First-principles data

| Formula | Case | Method | Remark | Solute binding energy at the most stable site relative to a substitutional site in bulk Al₃Sc, negative if bound [eV] |
|---|---|---|---|---|
| Mn substituting for Al at the Σ5 (310)[001] symmetric tilt grain boundary in L12 Al3Sc | one solute atom per 1.06 nm² | r2SCAN | not checked against measurements | -1.12 |